Within r²SCAN+rVV10, trigonal HfAgCsBr6 (P-31c) is found to have a bromine 4p band centre (filled states only, valence band top at zero) of -2.21 eV.